Formula & Symmetry & Case & Functional & Share of the equilibrium shape on {101} [%] \\
\hline
AuAsS$_{2}$ & R$\bar{3}$ & face: (1 0 1) & r2SCAN+rVV10 & 50 \\